First-principles data

According to GGA-PBEsol, Cu adatom (single) on Cu(111), top layer Cu_3W in composition (remark: the added element's arrangement is assumed) has a shortest adatom–Cu bond length at the global-minimum site of 2.31 angstrom, a vertical adatom height in the most favourable adsorption site, referenced to the clean surface's outermost atom of 1.63 angstrom, a Bader charge at the most stable site of 0.00 e and a size of the adatom's Hirshfeld spin moment at its lowest-energy binding site of 0.01 μB.